First-principles data

r2SCAN+rVV10//rev-vdW-DF2 gives CH3CHO adsorbed on the Ir(211) surface (remark: the same calculation in rev-vdW-DF2 missed its lab check on binding energies) a harmonic Gibbs free energy of adsorption at 10 Pa and 200 °C of -0.60 eV, a harmonic Gibbs free energy of adsorption at 10 Pa and 300 °C of -0.33 eV and a harmonic Gibbs free energy of adsorption at 10 Pa and 400 °C of -0.06 eV.

HSE06-D3(BJ)//r2SCAN+rVV10 predicts that the reaction O-H* + Hf(MeCp)2Me(OMe) → O-Hf(MeCp)2(OMe)* + CH4 (Hf(MeCp)2Me(OMe) = methoxo(methyl)bis(methylcyclopentadienyl)hafnium) on OH-terminated amorphous Ta2O5 (4.7 OH nm⁻²) (1.27 nm² periodic slab model) (remark: r2SCAN+rVV10 missed its lab check on barriers; one patch of a glass that a learned potential made; the adsorbed molecule has a nearly broken bond; the slab has a lower form) has a barrier height measured from the adsorbed state of 0.69 eV.

DFT (r2SCAN) gives fluorine incorporated in place of oxygen in an amorphous In-Zn-O network (In-to-Zn ratio of 5 to 1) (at the position of a host O atom formerly bound to In (2.04 Å), In (2.06 Å) and In (2.08 Å)) (remark: a learned potential made the glass; not checked against measurements; one site in one model; the ion has left its site, so it's more like an interstitial near a neutral vacancy; in a larger cell the conduction band may take its electrons; a lower form of another sort isn't counted) a (+1/-1) transition level below the conduction band of -0.87 eV.

PBEsol on r2SCAN geometries gives the mean line of the regular Hf atoms 3 to 5.5 Å from the metal in the monoclinic HfO2(010) in a stack of monoclinic HfO2(010) sandwiched between TiN(001) electrodes with an excess of 7.5 O atoms/nm² (remark: one small model of the interface; the frozen core made Hf's shifts 21% too large in test molecules) a SD of the initial-state Hf 4f CLS over atomic sites of 0.21 eV.

r2SCAN ΔSCF on r2SCAN+rVV10 geometries predicts that a Ga atom (bonded to 3 Cl, and to 3 Ru of the surface) of intact adsorbed GaCl3 on bare Ru(0001) (coverage 0.99 per nm²) (remark: its lab check passed, but had no case like this; its calibration, in a metal, may not carry over; at best metastable, as a reacted form is lower) has a BE(Ga 2p3/2) relative to the Fermi edge with single-line experimental calibration of 1117.42 eV.

DFT (r2SCAN) predicts that the 24 Zn atoms in InGaZnO4 in the amorphous state (quenched structure 3, no defects) (remark: such values missed their lab check; a learned potential made the glass) has an overall mean magnitude of the ⁶⁷Zn NMR quadrupolar coupling C_Q of 21.9 MHz, an average absolute nuclear quadrupole coupling constant (C_Q) of ⁶⁷Zn for the 14 sites with 4-fold oxygen coordination of 19.7 MHz and an average absolute nuclear quadrupole coupling constant (C_Q) of ⁶⁷Zn for the 9 sites with 5-fold oxygen coordination of 22.1 MHz.

r2SCAN+rVV10 predicts that F-covered Al(111) at a coverage of 14.5 F atoms/nm², starting from the clean surface (in-plane supercell area: 0.83 nm2) (remark: a rebuilt layer, which a real surface needn't reach; this method missed its lab check on level shifts) has a work function of 5.43 eV and a work function shift with respect to the unmodified surface of 1.24 eV.

PBE0-D3(BJ) predicts that the gas-phase reaction SiMe2(NMe2)2 → SiHMe2(NMe2) + MeN=CH2 (remark: not checked against measurements) has a ΔH‡ (298 K), one step of 317.9 kJ mol⁻¹ and a molar entropy of activation for one step at 298 K and 1 bar of -9 J/(mol K).

DD-PBE0 on r2SCAN+rVV10 geometries predicts that rock-salt-structured MgO with Mg-site Ca substitution (8 in 16 f.u.) (single SQS, zero stress, space group P1) (remark: not checked against measurements) has a theoretical band gap of 6.74 eV.

r2SCAN-D4//ωB97X-D3(BJ) gives the gas-phase dissociative ionization e⁻ + W(CO)5(N2) → W(CO)4(N2)⁺ + CO + 2 e⁻ (remark: not checked against measurements) a thermochemical reaction threshold ΔE(0 K) of 10.38 eV.

ωB97X-D3(BJ) predicts that the transition state of the gas-phase oxygen transfer WO2Cl2 + CO → WOCl2 + CO2 (triplet PES) has an imaginary frequency magnitude of 462 1/cm, a bond length d_W–C of the additional bond between the two reacting species of 2.23 Å, an order of the additional tungsten-carbon bond between the two reacting species from Mayer analysis of 0.47, a q_Hirshfeld (first reactant fragment) of -0.21 e and a fragment spin population of reactant 1 of 1.72.

transition-state theory on optB88-vdW//r2SCAN+rVV10 gives the reaction Ru(tmm)(CO)3 → Ru(tmm)(CO)2* + CO* (Ru(tmm)(CO)3 = tricarbonyl(trimethylenemethane)ruthenium) at a full inhibitor layer of butanal (bound by butanal → C4H7O* + ½ H2; 5.9 per nm²), less one molecule per cell, on bare (110) face of molybdenum (cell footprint 1.54 nm², gas pressure set to 10 Pa) (remark: not checked against measurements; a spectator ligand has slipped on or left its metal; from a constrained structure, not a true saddle; the inhibitors move aside, over an unknown barrier; the top may be a constrained point on the way into the layer; with estimated vibrations) a log kb (base 10, backward reaction, s⁻¹) at 250 °C of -2.1.